RPBE on rescaled r²SCAN geometries predicts that an unsupported nanowire of diameter 0.98 nm with its axis along [001], made of orthorhombic AlCu3 (No. 59) (with the a axis shorter than b, 28 atoms per repeat, as Al7Cu21, 300 K, current along the wire) (remark: not checked against measurements; very sensitive to the Fermi level) has a conductance in the ballistic limit of 5.17 G₀, a ballistic conductance normalised to cross-sectional area of 0.508 ×10¹⁵ S/m², a ratio of ballistic conductance per cross-sectional area to that of the bulk of 0.543 and a fraction of bulk conductivity at the same constant scattering time of 0.362. r2SCAN gives an unsupported nanowire of diameter 0.44 nm with its axis along [0001], made of hexagonal Ti (No. 194) (4 atoms per repeat, 300 K, current along the wire) (remark: not checked against measurements; a lower magnetic state may have been missed; magnetic here, unlike the bulk, perhaps spuriously; another spin state competes) a conductance in the ballistic limit of 1.73 G₀, a ballistic conductance normalised to cross-sectional area of 0.896 ×10¹⁵ S/m², a ratio of ballistic conductance per cross-sectional area to that of the bulk of 1.31, a fraction of bulk conductivity at the same constant scattering time of 1.64 and a G↑/(G↑ + G↓) in the ballistic limit (↑ = majority spin) of 71 %. PBEsol + non-self-consistent spin-orbit coupling on rescaled r²SCAN geometries predicts that a free-standing 0.87 nm diameter [0001] nanowire of NbSi2 (P6222) (27 atoms per repeat, as Nb9Si18, 300 K, current along the wire) (remark: not checked against measurements; partly reconstructed from the ideal cut; functionals differ widely on its moments; very sensitive to the Fermi level) has a conductance in the ballistic limit of 1.54 G₀, a ballistic conductance normalised to cross-sectional area of 0.201 ×10¹⁵ S/m², a ratio of ballistic conductance per cross-sectional area to that of the bulk of 0.572 and a fraction of bulk conductivity at the same constant scattering time of 0.139. PBEsol + non-self-consistent spin-orbit coupling on rescaled r²SCAN geometries gives a free-standing 0.41 nm diameter [001] nanowire of HfSi2 (Cmcm) (3 atoms per repeat, as HfSi2, 300 K, current along the wire) (remark: not checked against measurements; functionals differ widely on its moments; very sensitive to the Fermi level) a conductance in the ballistic limit (Fermi energy shifted by -0.2 eV) of 2.20 G₀, a conductance in the ballistic limit (Fermi energy shifted by -0.1 eV) of 1.85 G₀, a conductance in the ballistic limit (Fermi energy shifted by +0.1 eV) of 2.48 G₀ and a conductance in the ballistic limit (Fermi energy shifted by +0.2 eV) of 3.00 G₀.